Simulation summary

crystal & system & functional & remark & result \\
\hline
gaseous Sn(NH2) & name: amidotin & CCSD(T)//ωB97X-D3(BJ) & not checked against measurements & vertical IE 6.63 eV; adiabatic ionization energy (AIE) 6.61 eV; VEA 0.40 eV; adiabatic electron affinity 0.60 eV; anion VDE 0.79 eV \\
a-InGaZnO₄ model prepared by cooling at 3 K/ps & O atom (bonded to 2 In, 1 Ga and 1 Zn; 2.70 Å from the defect) at an O vacancy holding one H (charge -1; as H on metal; the missing O was bonded to 2 Ga and 1 Zn; nearest metals Zn at 1.4 Å, Ga at 1.4 Å, Ga at 2.0 Å, Zn at 3.4 Å and Zn at 3.7 Å) & r²SCAN & not checked against measurements; a learned potential made the glass; it may ionize in a larger cell; metals trap two of the electrons, and in HSE06 such forms are almost never as stable as charge +1; without the cell's charged background, about 0.2 eV higher per unit of positive charge; with the core hole its sign may differ & ΔE_B(O 1s, initial state) with respect to the pristine-film O average 0.01 eV; defect-induced initial-state shift in the O 1s binding energy of the same atom -0.41 eV \\
3-layer stack of BN in Ab Bc Cb stacking & site order: bottom to top, uppercase = anion & HSE06 on r²SCAN+rVV10 geometries & not checked against measurements & fraction of the CBM probability density in layer 2 from the bottom 50 %; fraction of the CBM probability density in layer 3 from the bottom 33 % \\
amorphous WO3 with 4.1 OH per nm² (a model of tungsten's native oxide) & reaction Ru(EtCp)(NC4H4) → RuC11H13N(H)* (in which the surface's O-H bond parts, with what it took from the surface in brackets; Ru(EtCp)(NC4H4) = (ethylcyclopentadienyl)(pyrrolyl)ruthenium), 1.46 nm² cell, gas at 10 Pa & transition-state theory on rev-vdW-DF2//r²SCAN+rVV10 & this method missed its lab check on sticking probabilities; no saddle was found; one patch of a glass that a learned potential made; the product can fall back, so it assumes a further step that takes 1 s & log₁₀ of the net reaction rate per surface site (s⁻¹) at 150 °C, side reactions ignored 1.0; log₁₀ of the net reaction rate per surface site (s⁻¹) at 250 °C, side reactions ignored -2.0; log₁₀ of the net reaction rate per surface site (s⁻¹) at 350 °C, side reactions ignored -4.0; log₁₀ of the net reaction rate per surface site (s⁻¹) at 450 °C, side reactions ignored -5.4 \\